First-principles data

Crystal  Symmetry  Theory  Formation energy per atom [eV atom⁻¹]
MgMn4S6  R-3  MACE-MPA-0 (machine-learned potential)  -0.7
ordered ZnSe0.25Te0.75  R3m  PET-OMAD-S (machine-learned potential)  -0.5
PtNi3PbSi  P3m1  SevenNet-l3i5 (machine-learned potential)  -0.2
ordered InTe0.5S0.5  P4/mbm  PBEsol  -0.3